Task: estimate the a model fitted to full electron-phonon transport (PBEsol, on bands fitted to HSE06's) result for AlSiCN (P3m1, No. 156) (carriers: electrons).
Answer: highest direction-averaged electron power factor (PF), modelled by a fit to full matrix elements 39 μW/(cm K²)

Task: estimate the a model fitted to full electron-phonon transport (PBEsol, on bands fitted to HSE06's) result for InGeSe (P-3m1, No. 164) (carriers: electrons).
Answer: highest direction-averaged electron power factor (PF), modelled by a fit to full matrix elements 20 μW/(cm K²)

Q: What does a model fitted to full electron-phonon transport (PBEsol, on bands fitted to HSE06's, with spin-orbit coupling) give for Th3P4-type Th3As4 (carriers: electrons)?
A: The highest direction-averaged electron power factor (PF), modelled by a fit to full matrix elements is 29 μW/(cm K²).

Task: estimate the a model fitted to full electron-phonon transport (PBEsol, on bands fitted to HSE06's, with spin-orbit coupling) result for α-SnSe (Pnma) (carriers: electrons).
Answer: highest direction-averaged electron power factor (PF), modelled by a fit to full matrix elements 11 μW/(cm K²)

Q: What does a model fitted to full electron-phonon transport (PBEsol, on bands fitted to HSE06's, with spin-orbit coupling) give for Sn4Ba2Te5Se (P-3m1, No. 164) (carriers: both)?
A: The highest direction-averaged electron power factor (PF), modelled by a fit to full matrix elements is 6.6 μW/(cm K²) and the peak directionally averaged thermoelectric power factor for holes, predicted by a model fit to full matrix elements is 7.2 μW/(cm K²).

Task: estimate the a model fitted to full electron-phonon transport (PBEsol, on bands fitted to HSE06's) result for spinel Ga2ZnO4 (Fd-3m, No. 227) (carriers: electrons).
Answer: highest direction-averaged electron power factor (PF), modelled by a fit to full matrix elements 5.7 μW/(cm K²)

Task: estimate the a model fitted to full electron-phonon transport (PBEsol, on bands fitted to HSE06's) result for Nd2O3 (P-3m1) (carriers: electrons).
Answer: highest direction-averaged electron power factor (PF), modelled by a fit to full matrix elements 4.2 μW/(cm K²)

Task: estimate the a model fitted to full electron-phonon transport (PBEsol, on bands fitted to HSE06's, with spin-orbit coupling) result for AlCuTeSe (Cc, No. 9) (carriers: electrons).
Answer: highest direction-averaged electron power factor (PF), modelled by a fit to full matrix elements 12 μW/(cm K²)

Q: What does a model fitted to full electron-phonon transport (PBEsol, on bands fitted to HSE06's) give for BeTe (F-43m) (carriers: electrons)?
A: The highest direction-averaged electron power factor (PF), modelled by a fit to full matrix elements is 40 μW/(cm K²).